Computed values

HSE06 with spin–orbit coupling run on SrGaAlTe4 (No. 125), electrons finished: thermoelectric power at 900 K and a carrier density of 1e+18 cm⁻³ = -468 uV/K, thermoelectric power at 900 K and a carrier density of 1e+19 cm⁻³ = -275 uV/K, thermoelectric power at 900 K and a carrier density of 1e+20 cm⁻³ = -119 uV/K
r2SCAN with spin–orbit coupling run on SrCaAl2Si2N6 (No. 1), holes finished: thermoelectric power at 900 K and a carrier density of 1e+18 cm⁻³ = 707 uV/K, thermoelectric power at 900 K and a carrier density of 1e+19 cm⁻³ = 509 uV/K, thermoelectric power at 900 K and a carrier density of 1e+20 cm⁻³ = 312 uV/K, thermoelectric power at 900 K and a carrier density of 1e+21 cm⁻³ = 135 uV/K
HSE06 with spin–orbit coupling run on C8H4O4Sn (No. 5), holes (remark: The holes are so heavy that they may hop rather than move in bands, which the calculation assumes) finished: thermoelectric power at 900 K and a carrier density of 1e+18 cm⁻³ = 764 uV/K, thermoelectric power at 900 K and a carrier density of 1e+19 cm⁻³ = 566 uV/K, thermoelectric power at 900 K and a carrier density of 1e+20 cm⁻³ = 366 uV/K, thermoelectric power at 900 K and a carrier density of 1e+21 cm⁻³ = 157 uV/K
r2SCAN with spin–orbit coupling run on hexagonal antiperovskite Ba3BiN, electrons (remark: The undoped crystal's own electrons and holes change the coefficient by 10 μV/K or more up to 10¹⁸ per cm³ at 900 K, and the second set's often at heavier doping and lower temperature too. Those values hang on the gap, and on giving electrons and holes the same relaxation time. r2SCAN usually makes a gap too narrow. HSE06 gives these bands a gap of 0.99 eV) finished: thermoelectric power at 900 K and a carrier density of 1e+18 cm⁻³ = -342 uV/K, thermoelectric power at 900 K and a carrier density of 1e+19 cm⁻³ = -452 uV/K, thermoelectric power at 900 K and a carrier density of 1e+20 cm⁻³ = -270 uV/K, thermoelectric power at 900 K and a carrier density of 1e+21 cm⁻³ = -128 uV/K
HSE06 with spin–orbit coupling run on C6H15NO8 (No. 4), holes (remark: The holes are so heavy that they may hop rather than move in bands, which the calculation assumes) finished: thermoelectric power at 900 K and a carrier density of 1e+18 cm⁻³ = 791 uV/K, thermoelectric power at 900 K and a carrier density of 1e+19 cm⁻³ = 593 uV/K, thermoelectric power at 900 K and a carrier density of 1e+20 cm⁻³ = 394 uV/K, thermoelectric power at 900 K and a carrier density of 1e+21 cm⁻³ = 190 uV/K
HSE06 with spin–orbit coupling run on Ba2GeP2 (No. 14), holes finished: thermoelectric power at 900 K and a carrier density of 1e+18 cm⁻³ = 195 uV/K, thermoelectric power at 900 K and a carrier density of 1e+19 cm⁻³ = 495 uV/K, thermoelectric power at 900 K and a carrier density of 1e+20 cm⁻³ = 310 uV/K, thermoelectric power at 900 K and a carrier density of 1e+21 cm⁻³ = 121 uV/K
r2SCAN with spin–orbit coupling run on Ca2BiVO6 (Cmc21), holes finished: thermoelectric power at 900 K and a carrier density of 1e+18 cm⁻³ = 776 uV/K, thermoelectric power at 900 K and a carrier density of 1e+19 cm⁻³ = 577 uV/K, thermoelectric power at 900 K and a carrier density of 1e+20 cm⁻³ = 378 uV/K, thermoelectric power at 900 K and a carrier density of 1e+21 cm⁻³ = 176 uV/K
HSE06 with spin–orbit coupling run on pyrite-type OsS2, electrons finished: thermoelectric power at 900 K and a carrier density of 1e+18 cm⁻³ = -310 uV/K, thermoelectric power at 900 K and a carrier density of 1e+19 cm⁻³ = -263 uV/K, thermoelectric power at 900 K and a carrier density of 1e+20 cm⁻³ = -108 uV/K
HSE06 with spin–orbit coupling run on Be2GeSiN4 (I-4), electrons finished: thermoelectric power at 900 K and a carrier density of 1e+18 cm⁻³ = -599 uV/K, thermoelectric power at 900 K and a carrier density of 1e+19 cm⁻³ = -402 uV/K, thermoelectric power at 900 K and a carrier density of 1e+20 cm⁻³ = -215 uV/K, thermoelectric power at 900 K and a carrier density of 1e+21 cm⁻³ = -73 uV/K
r2SCAN with spin–orbit coupling run on Li2MgSiO4 (No. 14), holes (remark: The holes are so heavy that they may hop rather than move in bands, which the calculation assumes) finished: thermoelectric power at 900 K and a carrier density of 1e+18 cm⁻³ = 849 uV/K, thermoelectric power at 900 K and a carrier density of 1e+19 cm⁻³ = 651 uV/K, thermoelectric power at 900 K and a carrier density of 1e+20 cm⁻³ = 452 uV/K, thermoelectric power at 900 K and a carrier density of 1e+21 cm⁻³ = 254 uV/K
r2SCAN with spin–orbit coupling run on C18H24CdN10O6 (P-1), electrons (remark: The electrons are so heavy that they may hop rather than move in bands, which the calculation assumes) finished: thermoelectric power at 900 K and a carrier density of 1e+18 cm⁻³ = -770 uV/K, thermoelectric power at 900 K and a carrier density of 1e+19 cm⁻³ = -571 uV/K, thermoelectric power at 900 K and a carrier density of 1e+20 cm⁻³ = -372 uV/K, thermoelectric power at 900 K and a carrier density of 1e+21 cm⁻³ = -163 uV/K
HSE06 with spin–orbit coupling run on Sr2MgSb2 (No. 36), holes finished: thermoelectric power at 900 K and a carrier density of 1e+18 cm⁻³ = 608 uV/K, thermoelectric power at 900 K and a carrier density of 1e+19 cm⁻³ = 414 uV/K, thermoelectric power at 900 K and a carrier density of 1e+20 cm⁻³ = 224 uV/K, thermoelectric power at 900 K and a carrier density of 1e+21 cm⁻³ = 74 uV/K
r2SCAN with spin–orbit coupling run on Ga2Se3 (I41md), electrons finished: thermoelectric power at 900 K and a carrier density of 1e+18 cm⁻³ = -679 uV/K, thermoelectric power at 900 K and a carrier density of 1e+19 cm⁻³ = -481 uV/K, thermoelectric power at 900 K and a carrier density of 1e+20 cm⁻³ = -287 uV/K, thermoelectric power at 900 K and a carrier density of 1e+21 cm⁻³ = -117 uV/K
r2SCAN with spin–orbit coupling run on AlVO4 (No. 63), electrons finished: thermoelectric power at 900 K and a carrier density of 1e+18 cm⁻³ = -900 uV/K, thermoelectric power at 900 K and a carrier density of 1e+19 cm⁻³ = -702 uV/K, thermoelectric power at 900 K and a carrier density of 1e+20 cm⁻³ = -503 uV/K, thermoelectric power at 900 K and a carrier density of 1e+21 cm⁻³ = -304 uV/K
r2SCAN with spin–orbit coupling run on Sn2Se3S (No. 2), holes (remark: The undoped crystal's own electrons and holes change the coefficient by 10 μV/K or more up to 10¹⁸ per cm³ at 600 K and up to 10¹⁹ at 900 K, and the second set's often at heavier doping and lower temperature too. Those values, of which some even have their sign reversed, hang on the gap, and on giving electrons and holes the same relaxation time. r2SCAN usually makes a gap too narrow. HSE06 gives these bands a gap of 1.06 eV) finished: thermoelectric power at 900 K and a carrier density of 1e+18 cm⁻³ = -253 uV/K, thermoelectric power at 900 K and a carrier density of 1e+19 cm⁻³ = 191 uV/K, thermoelectric power at 900 K and a carrier density of 1e+20 cm⁻³ = 396 uV/K, thermoelectric power at 900 K and a carrier density of 1e+21 cm⁻³ = 206 uV/K
HSE06 with spin–orbit coupling run on La2Zr2O7 (No. 12), electrons finished: thermoelectric power at 900 K and a carrier density of 1e+18 cm⁻³ = -551 uV/K, thermoelectric power at 900 K and a carrier density of 1e+19 cm⁻³ = -354 uV/K, thermoelectric power at 900 K and a carrier density of 1e+20 cm⁻³ = -170 uV/K
HSE06 with spin–orbit coupling run on Sr6BiAl(BO3)6 (R-3), electrons (remark: The electrons are so heavy that they may hop rather than move in bands, which the calculation assumes) finished: thermoelectric power at 900 K and a carrier density of 1e+18 cm⁻³ = -733 uV/K, thermoelectric power at 900 K and a carrier density of 1e+19 cm⁻³ = -535 uV/K, thermoelectric power at 900 K and a carrier density of 1e+20 cm⁻³ = -335 uV/K, thermoelectric power at 900 K and a carrier density of 1e+21 cm⁻³ = -120 uV/K
r2SCAN with spin–orbit coupling run on BaLa2In2S7 (No. 55), holes finished: thermoelectric power at 900 K and a carrier density of 1e+18 cm⁻³ = 722 uV/K, thermoelectric power at 900 K and a carrier density of 1e+19 cm⁻³ = 524 uV/K, thermoelectric power at 900 K and a carrier density of 1e+20 cm⁻³ = 331 uV/K, thermoelectric power at 900 K and a carrier density of 1e+21 cm⁻³ = 160 uV/K
HSE06 with spin–orbit coupling run on MgCdO2 (No. 166), holes finished: thermoelectric power at 900 K and a carrier density of 1e+18 cm⁻³ = 887 uV/K, thermoelectric power at 900 K and a carrier density of 1e+19 cm⁻³ = 689 uV/K, thermoelectric power at 900 K and a carrier density of 1e+20 cm⁻³ = 490 uV/K, thermoelectric power at 900 K and a carrier density of 1e+21 cm⁻³ = 292 uV/K
r2SCAN with spin–orbit coupling run on Zr3O3N2 (No. 8), electrons finished: thermoelectric power at 900 K and a carrier density of 1e+18 cm⁻³ = -689 uV/K, thermoelectric power at 900 K and a carrier density of 1e+19 cm⁻³ = -491 uV/K, thermoelectric power at 900 K and a carrier density of 1e+20 cm⁻³ = -294 uV/K, thermoelectric power at 900 K and a carrier density of 1e+21 cm⁻³ = -107 uV/K
r2SCAN with spin–orbit coupling run on ZnCl2 (No. 137), holes finished: thermoelectric power at 900 K and a carrier density of 1e+18 cm⁻³ = 852 uV/K, thermoelectric power at 900 K and a carrier density of 1e+19 cm⁻³ = 654 uV/K, thermoelectric power at 900 K and a carrier density of 1e+20 cm⁻³ = 456 uV/K, thermoelectric power at 900 K and a carrier density of 1e+21 cm⁻³ = 264 uV/K
r2SCAN with spin–orbit coupling run on mohite (Cu2SnS3), holes (remark: The undoped crystal's own electrons and holes change the coefficient by 10 μV/K or more up to 10¹⁹ per cm³ at 300 K, up to 10²⁰ at 600 K and up to 10²⁰ at 900 K, and the second set's often at heavier doping and lower temperature too. Those values, of which some even have their sign reversed, hang on the gap, and on giving electrons and holes the same relaxation time. r2SCAN usually makes a gap too narrow. HSE06 gives these bands a gap of 0.57 eV) finished: thermoelectric power at 900 K and a carrier density of 1e+18 cm⁻³ = -20 uV/K, thermoelectric power at 900 K and a carrier density of 1e+19 cm⁻³ = -4 uV/K, thermoelectric power at 900 K and a carrier density of 1e+20 cm⁻³ = 132 uV/K, thermoelectric power at 900 K and a carrier density of 1e+21 cm⁻³ = 147 uV/K
r2SCAN with spin–orbit coupling run on Sc2(SeO3)2(SeO4) (No. 14), electrons (remark: The electrons are so heavy that they may hop rather than move in bands, which the calculation assumes) finished: thermoelectric power at 900 K and a carrier density of 1e+18 cm⁻³ = -777 uV/K, thermoelectric power at 900 K and a carrier density of 1e+19 cm⁻³ = -578 uV/K, thermoelectric power at 900 K and a carrier density of 1e+20 cm⁻³ = -380 uV/K, thermoelectric power at 900 K and a carrier density of 1e+21 cm⁻³ = -178 uV/K
r2SCAN with spin–orbit coupling run on ZnAs (No. 61), holes (remark: The undoped crystal's own electrons and holes change the coefficient by 10 μV/K or more up to 10¹⁸ per cm³ at 600 K and up to 10¹⁹ at 900 K, and the second set's often at heavier doping and lower temperature too. Those values hang on the gap, and on giving electrons and holes the same relaxation time. r2SCAN usually makes a gap too narrow. HSE06 gives these bands a gap of 0.90 eV) finished: thermoelectric power at 900 K and a carrier density of 1e+18 cm⁻³ = 17 uV/K, thermoelectric power at 900 K and a carrier density of 1e+19 cm⁻³ = 330 uV/K, thermoelectric power at 900 K and a carrier density of 1e+20 cm⁻³ = 184 uV/K, thermoelectric power at 900 K and a carrier density of 1e+21 cm⁻³ = 72 uV/K